NiI₂* → NiI* + I* on the Al-terminated NiAl(100) surface by harmonic transition-state theory on optB88-vdW//rev-vdW-DF2 (remark: the same calculation in rev-vdW-DF2 missed its lab check on barriers) -> log10 of the forward rate constant in s⁻¹ at 200 °C 12.2, log10 of the forward rate constant in s⁻¹ at 300 °C 12.3, log10 of the forward rate constant in s⁻¹ at 400 °C 12.3, log10(k_rev/s⁻¹) at 300 °C, per site at unit coverages 10.7
α-AlF₃(01-12) with one extra AlF₃ formula unit, reaction Al* + 3 F* + CF3COOH(g) → AlF2(CF3COO)(g) + HF(g) at the added Al atom (originally bonded to 5 F), A = 1.92 nm² per surface cell by r2SCAN+rVV10 (remark: this method missed its lab check on which materials etch) -> net reaction energy per atom removed 3.28 eV
reaction AlCl3* → AlCl2* + Cl* on Al-terminated θ-CuAl2(001) precovered with 1.1 iPr-amd per nm², 1.83 nm² cell, iPr-amd: N,N'-diisopropylacetamidinate by harmonic transition-state theory on optB88-vdW//rev-vdW-DF2 (remark: the same calculation in rev-vdW-DF2 missed its lab check on clean surfaces' barriers; may be too fast, as any rise to the separated fragments isn't counted) -> log10 of the forward rate constant in s⁻¹ at 200 °C 9.9, log10 of the forward rate constant in s⁻¹ at 300 °C 10.4, log10 of the forward rate constant in s⁻¹ at 400 °C 10.7, common logarithm of the reaction probability per surface collision from the gas phase at 300 °C, layer blocking not included 0.0
one H substituting for O in amorphous In-Sn-Zn oxide (In:Sn:Zn = 4:1:1), charge -1, with H bonded to In at 1.82 Å, Sn at 2.25 Å, In at 2.41 Å, and 2.64 Å from the nearest O by r²SCAN (remark: a learned potential made the glass; this method's wavenumbers just missed their lab check) -> largest harmonic wavenumber of the hydrogen vibrations 1362 cm^-1, net charge on H by Bader partitioning -0.47 e
shorted capacitor with O-ended IrO₂(100) electrodes on both sides of monoclinic (P21/c) HfO₂ (001), 8 cation planes thick, clamped to the polar phase's lattice, twofold axis a along the polar phase's long axis, rutile IrO2 strained to fit the film, abrupt single-domain model, at the narrower of its two interfaces by r2SCAN+rVV10 (remark: not checked against measurements; the electrode is strained by up to 5.1%; an electrode reconstructed; the film reconstructed here) -> density of atomic contacts across the interface between film-side O and electrode-side Ir 8.9 per nm², d_min(O_film–Ir_electrode) 1.95 Å, interatomic distance averaged over O(film)···Ir(electrode) contacts 2.06 Å, density of atomic contacts across the interface between film-side Hf and electrode-side O 10.2 per nm², d_min(Hf_film–O_electrode) 2.02 Å, interatomic distance averaged over Hf(film)···O(electrode) contacts 2.22 Å
TiSi2 (space group Fddd), free-standing 1.24 nm thick (111) film, with a the shortest axis and c the longest, 20 atomic layers, both faces Si-terminated and cut 0.28 Å above the next Si layer, with 4.4 N atoms/nm² adsorbed in an ordered layer on the top face, 300 K, current along [1-10] by PBEsol on rescaled r2SCAN geometries (remark: not checked against measurements) -> ballistic Landauer conductance per unit width at μ − E_F = -0.2 eV 6.94 G₀/nm, ballistic Landauer conductance per unit width at μ − E_F = -0.1 eV 6.88 G₀/nm, ballistic Landauer conductance per unit width at μ − E_F = +0.1 eV 6.18 G₀/nm, ballistic Landauer conductance per unit width at μ − E_F = +0.2 eV 6.16 G₀/nm
a-SiO₂ (1 OH per 6 Si, Si₃₆O₇₅H₆ supercell), reaction Si-O + H2S → Si-SH + H-O of one molecule with one Si-O bond, attack on the Si of an SiO4 unit at one 1.63 Å bond chosen for a low saddle point, leaving O shared by 2 Si with a bridging angle of 136° by r2SCAN+rVV10 (remark: this method missed its lab check on reaction energies; the glass is a bond-switching model) -> ΔG_rxn (25 °C, each gas at 1 bar) 1.00 eV, ΔG_rxn (400 °C, each gas at 1 bar) 1.59 eV, ΔG_rxn (900 °C, each gas at 1 bar) 2.31 eV
amorphous InGaZnO4, O atom (bonded to 1 Ga and 2 Zn; to 1 In, 1 Ga and 2 Zn without the defect; 2.86 Å from the defect) at an O vacancy holding one H (charge -1; as H on metal; the missing O was bonded to 1 In, 1 Ga and 1 Zn; nearest metals Zn at 1.7 Å, In at 1.9 Å, Ga at 2.3 Å, Ga at 2.6 Å and Ga at 3.1 Å) by r²SCAN (remark: not checked against measurements; a learned potential made the glass; it may ionize in a larger cell; metals trap two of the electrons, and in HSE06 such forms are almost never as stable as charge +1; without the cell's charged background, about 0.2 eV higher per unit of positive charge; with the core hole its sign may differ) -> initial-state O 1s core-level binding energy shift relative to the O average in the defect-free film -0.36 eV, initial-state chemical shift of the O 1s XPS binding energy from the same atom's defect-free value -0.29 eV
a 6-atom Re cluster on Cu(100), unreacted with the surface by PBEsol (remark: the same calculation in r2SCAN+rVV10 missed its lab check) -> E(heaped or upright) − E(flat-lying) 0.65 eV
A-La₂O₃, N substituting for O next to Zr substituting for La, charge +1, spin 1/2, on the O site with 6 La at a mean 2.73 Å, about C1 symmetry, nucleus: La with 6 O at 2.36 to 2.76 Å and 1 N at 2.81 Å, 2.81 Å from the atom with the most spin by HSE06 (remark: this charge is never the stable one) -> Voronoi spin population of the atom 0.013 electrons, atomic s spin population ρ_s (PAW sphere) 0.001 electrons, l = 1 component of the spin population in the atom's PAW sphere 0.005 electrons, d contribution to the site's PAW-sphere spin magnetisation 0.001 electrons, N_f↑ − N_f↓ in the atom's PAW sphere 0.003 electrons
reaction Hf(NH2)Cp2Cl2* → HfCp2(NH)Cl2* + H* on Hf/N-terminated HfN(100) by rev-vdW-DF2 (remark: this method puts whole depositions too far uphill; an adsorbate's ring lies on the surface, and has nearly left its metal) -> reaction energy relative to isolated adsorbed species, without coadsorbate interactions 0.06 eV
gaseous Ir(EtCp)(C2H4)2, name: (ethylcyclopentadienyl)bis(ethylene)iridium by binary-encounter-Bethe (BEB) theory on G0W0 levels//ωB97X-D3(BJ) (remark: not checked against measurements) -> ⟨σ_ion v⟩ for Maxwellian electrons at kT_e = 2 eV 2.1e-15 m³/s, ⟨σ_ion v⟩ for Maxwellian electrons at kT_e = 3 eV 1.3e-14 m³/s, ⟨σ_ion v⟩ for Maxwellian electrons at kT_e = 5 eV 6.7e-14 m³/s, ⟨σ_ion v⟩ for Maxwellian electrons at kT_e = 10 eV 3e-13 m³/s
Ru (space group P6₃/mmc, hexagonal), atomic iodine adsorbed on the (0001) surface, hcp-site I at the close-packed, square-faceted A step, with 2 I–Ru bond(s) to the step edge and 1 to the terrace, one I every 8.1 Å along the step, on unreconstructed vicinal (01-19) with alternating A and B steps an average of 10.5 Å apart by PBEsol -> vertical position with respect to the bulk-terminated step edge (positive upward) 2.09 Å, in-plane offset Δx from the unrelaxed step edge in the step-down direction -0.65 Å, minimum I-Ru distance 2.68 Å
amorphous oxide of In and Ga in the atomic ratio 2:1, O atom (bonded to 5 In; to 4 In without the defect; 3.93 Å from the defect) at interstitial H (charge +1; as a hydroxyl; nearest metals In at 2.5 Å, In at 2.6 Å, Ga at 2.6 Å, In at 3.0 Å and In at 3.3 Å) by HSE06 on r2SCAN geometries (remark: such values missed their lab check; a learned potential made the glass) -> nuclear quadrupole coupling constant C_Q of ¹⁷O 3.07 MHz
Zr-substituted 2H-MoS₂ (P63/mmc, 12.5% of the Mo sublattice, 2.3×10²¹ dopants/cm³), neutral dopants periodically arranged in the layered bulk, cell fixed to the undoped r2SCAN+rVV10 one, spin-orbit interaction omitted by LAK on r2SCAN+rVV10 geometries (remark: not checked against measurements) -> energy shift on doping of the lowest component of the split conduction band minimum 0.090 eV, lowest-sublevel spectral weight of the split conduction band minimum (CBM) 66 %, shift of the second-lowest split CBM level upon doping 0.200 eV, spectral weight carried by the second-lowest level arising from the conduction-band-edge splitting 19 %
GaP, N substituting for P next to a P monovacancy, charge -1, C1 symmetry, local vibrational mode: the highest of 3 by r²SCAN -> ν_harm 501 cm^-1, vibrational wavenumber in the harmonic approximation using a cell with 64 sites and a single k point 506 cm^-1, harmonic vibrational frequency with the defect's ¹⁴N replaced by ¹⁵N 485 cm^-1
CH₂CH adsorbed on the Rh (100) facet by r2SCAN+rVV10//rev-vdW-DF2 (remark: the same calculation in rev-vdW-DF2 missed its lab check) -> formation energy referenced to gas-phase CH₄ and H₂ 1.28 eV
O vacancy defect near the interface of an amorphous SiO₂ film with a β-Ga₂O₃(010) substrate, 0.8 Å into the β-Ga2O3 from interface 1, at a site bonded to 2 Ga + 1 Si by HSE06 (remark: one site in one model; includes a wider rearrangement of the stack; this method missed its lab check) -> effective correlation energy U_eff at charge state +1 -0.29 eV
amorphous In-Ga-Zn oxide (In:Ga:Zn = 5:1:3), Zn atom (neighbours O at 2.00, 2.01, 2.03, 2.04 and 2.48 Å; nearest metal Zn at 2.80 Å), defect-free, quenched sample 6 by LAK ΔSCF on r2SCAN geometries (remark: not checked against measurements; a learned potential made the glass) -> Zn 2p binding energy relative to the average for zinc in the defect-free film 0.07 eV
4H-SiC (space group P63mc), Ga on Si's site next to interstitial O, 4H polytype, charge +1, on the Si site with 4 C at 1.88 to 1.89 Å and the C site with 4 Si at 1.88 to 1.90 Å, atom: Ga with 3 C at 1.93 to 1.97 Å and 1 O at 2.08 Å, part of the defect by r2SCAN ΔSCF (remark: such values missed their lab check, which had only other elements) -> Ga 2p BE shift referenced to the gallium-on-silicon defect with charge -1 1.78 eV, Ga 2p initial-state CLS vs. Ga_Si (q = -1) 1.74 eV, final-state contribution to the Ga 2p core-level shift relative to Ga on the Si site in charge state -1 0.04 eV
one Ca atom on free-standing monolayer 1H-WSe2 with one Se vacancy in the upper face by HSE06+rVV10 on r2SCAN+rVV10 geometries (remark: the same calculation in r2SCAN+rVV10 missed its lab check) -> adsorption energy at the most stable site, relative to the isolated atom (positive = bound) 3.38 eV, transition-state energy for penetration relative to the free atom 2.75 eV, energy relative to an adatom on the pristine sheet at its deepest site -2.63 eV, energy at the top of the pass-through path measured from the adatom state on the pristine monolayer 3.49 eV
amorphous oxide of In and Zn in the atomic ratio 1:3, O atom (bonded to 1 In and 3 Zn; 3.20 Å from the defect) at an O vacancy holding one H (charge +1; as H on metal; the missing O was bonded to 4 Zn; nearest metals Zn at 1.9 Å, Zn at 2.0 Å, Zn at 2.1 Å, Zn at 2.7 Å and Zn at 3.4 Å) by r²SCAN (remark: such values missed their lab check; a learned potential made the glass) -> nuclear quadrupole coupling constant C_Q of ¹⁷O -1.79 MHz, EFG asymmetry parameter η 0.68
dangling bond of Ge3≡Ge• type near the Ge(001)/GeO₂ interface, 1.5 Å into the Ge from interface 2, total charge 0, reaction: Ge• + HCl → Ge-Cl + H by HISS (remark: one path at one site in one model; an end point may not be fully relaxed; not checked against measurements) -> reaction energy ΔE_r with non-interacting reactants and non-interacting products 1.80 eV
amorphous Si₂N₂O surface with 1.7 NH₂/nm², 3.4 OH/nm² and 3.4 NH/nm², etch step (*O)Si(OH)3 + H2O(g) → *OH + Si(OH)4(g) (H2O breaking the last Si-O back bond, with a neighbouring group of the surface as the proton's relay; once the site has reacted with 2 H2O), at the silicon atom originally bound to oxygen at 1.62, 1.63, 1.63 and 1.68 Å, with the 1.68 Å bond being cleaved, 1.18 nm² slab model by HSE06-D3(BJ)//r2SCAN+rVV10 (remark: one patch of a glass that a learned potential made; one site of one small amorphous model; the saddle covers only a later part of the step; the surface is metastable, as it has a lower form) -> calculated electronic band gap of the thin slab in the transition structure, with surface states included 4.69 eV
P-4m2 GaAlAs₂ with 3.4×10²⁰ Zn atoms/cm³ occupying 3.12% of the Al positions, ordered alloy, neutral dopants in a periodic supercell, undoped r2SCAN lattice parameters, without SOC by LAK on r2SCAN geometries (remark: not checked against measurements) -> dopant scattering strength for holes 0.17 eV from the band edge at scattering vector 0.48 Å⁻¹, as rms matrix element times cell volume 51 eV Å³
GaN(0001)–HfO₂ interface structure, O atom (bonded to 2 Hf at 1.90 to 1.94 Å with an angle of 142°; 0.8 Å from the defect's centre; 2.4 Å into the amorphous HfO2 from the interface at the Ga face (0001) of GaN) at an O vacancy (charge 0; 2.5 Å into the amorphous HfO2 from the interface at the Ga face (0001) of GaN) in a stack by PBEsol ΔSCF on HSE06 geometries (remark: atoms' shifts narrowly missed their lab check; one small model of the interface; atoms move off their sites) -> O 1s core-level shift relative to the same atom in the defect-free structure -0.89 eV, O 1s binding-energy shift excluding final-state screening, vs. the same atom with no defect -0.77 eV, final-state contribution to the O 1s core-level shift relative to the same atom without the defect -0.12 eV
ferroelectric LiTaO₃ (space group R3c, rhombohedral), Ni substituting for Li by DD-RSH-CAM (remark: this method missed its lab check on levels) -> zero-phonon line (ZPL) for electron capture at q = +2 4.93 eV, lattice reorganization energy λ (e⁻ capture, initial q = +2) 1.14 eV, ⟨ħω⟩ (e⁻ capture, initial q = +2) 76 meV, lower limit on the Huang–Rhys factor for electron capture by a center of charge +2 15.0, classical CC-diagram barrier to nonradiative electron trapping by a defect of charge +2 3.15 eV, peak emission energy E_em for electron capture at charge +2 (if radiative) 3.79 eV
a free-standing (010) film of 6 cation layers cut from polar orthorhombic (Pca21) Hf0.5Zr0.5O2, polar axis c, Hf and Zr in alternate planes, with 4 H2O taken up on each face per 27 Å² cell by r2SCAN+rVV10 (remark: not checked against measurements) -> cation interlayer relaxation Δd_1,2 vs. bulk (counted from the surface inward, top and bottom averaged) -1.6 %, cation interlayer relaxation Δd_3,4 vs. bulk (counted from the surface inward, top and bottom averaged) -0.3 %
ligand redistribution Rh(CH₂CHCH₂)(CO)₂(g) + SiCl(CH₃)₃(g) → RhCl(CO)₂(g) + Si(CH₂CHCH₂)(CH₃)₃(g) by PBE0-D3(BJ)//ωB97X-D3(BJ) (remark: not checked against measurements) -> enthalpy of reaction at 298 K 136.1 kJ mol⁻¹
hexagonal BN, C substituting for B, μ_tot(q = +1) = 0 μB, μ_tot(q = 0) = 1 μB by r²SCAN (remark: such energies were too low in their lab check) -> vertical transition energy for radiative electron capture, initial charge state +1 1.32 eV, vertical defect-to-conduction-band transition energy, initial charge 0 2.29 eV, vertical photoluminescence energy for hole capture at charge 0 2.49 eV, vertical valence-band-to-defect transition energy, initial charge +1 3.47 eV
amorphous In-Zn oxide (In:Zn = 2:1), In atom (bonded to 5 O; 3.99 Å from the defect) at two interstitial H from a split H2 (charge 0; as one H on metal and a hydroxyl; the metals nearest to either H are Zn at 1.7 Å, In at 2.1 Å, In at 2.6 Å, In at 2.8 Å and In at 2.9 Å) by r²SCAN (remark: not checked against measurements; a learned potential made the glass; with the core hole its sign may differ) -> initial-state In 1s core-level binding energy shift relative to the In average in the defect-free film -0.08 eV, initial-state chemical shift of the In 1s XPS binding energy from the same atom's defect-free value 0.05 eV
a single Sn adatom on monolayer 1T-PtS2 by r2SCAN+rVV10 -> shortest adatom–S bond length at the global-minimum site 2.67 Å, height above the topmost atom of the clean surface at the most stable adsorption site 1.89 Å, q_Bader at the most stable adsorption site 0.92 e, magnitude of the adatom's Hirshfeld magnetic moment (spin only) at the lowest-energy site 0.00 μB